triclinic NbTa$_{2}$Hf$_{3}$C$_{6}$ [P$\bar{1}$], substitutional phosphorus impurity at the carbon site (next to 3 Hf, 2 Nb and 1 Ta), 1/12 substitution | HSE06 | substitution energy: 1.4 eV
monoclinic NbZr$_{2}$Hf$_{2}$N$_{5}$ [C2], substitutional sodium impurity at the zirconium site (site 1 of 2), 1/6 substitution | rev-vdW-DF2 | density of states within about 0.4 eV of the Fermi level: 0.279 states/eV per atom
Hf3CoSi3 [C2/m] | r²SCAN | density of states within about 0.4 eV of the Fermi level: 0.469 states/eV per atom
Ir2NiGa [Fm-3m] | PBEsol+DMFT | largest lasting moment of a d shell in the paramagnet: 0.364 μB | largest instantaneous moment of a d shell: 1.077 μB
KNa2Au3As2 [R-3m] | HSE06 (remark: doubtful) | mean electron effective mass: 0.19 electron masses
orthorhombic Pd$_{6}$Fe$_{2}$V [Fmmm] | MACE-MPA-0 (machine-learned potential) | formation energy: -0.2 eV per atom
hexagonal Sc$_{5}$As$_{3}$ [P6$_{3}$/mcm], neutral interstitial arsenic, 32 atoms/cell | r²SCAN | density of states within about 0.4 eV of the Fermi level: 0.705 states/eV per atom
In3SbTe2 [P-3m1], (10-10) surface, 7.5 Å film | PET-OMat-S (machine-learned potential) | surface energy: 0.2 J/m²
Y3IrNi2Al3 [P31m], neutral Ni-on-Y antisite, 27-atom cell | HSEsol | density of states within about 0.4 eV of the Fermi level: 0.482 states/eV per atom
monoclinic Hg$_{4}$CdZn$_{3}$Te$_{8}$ [Cm] | HSE06 | calculated band gap: 0.7 eV
rock-salt PbTe(110) surface [Fm$\bar{3}$m], 6.8 Å thick | GGA-PBEsol | surface energy: 0.5 J/m²
delta-Al$_{3}$Pd$_{2}$(11$\bar{2}$0) surface, 4.2 Å thick | HSE06 | work function: 4.7 eV